Computed values

AgCl12Pb5 (C2/m) by r2SCAN+rVV10 → hole mass (at 3° from a) 20 m_e
Ti2GeN (R-3m) by r²SCAN → energy of formation -1.21 eV/atom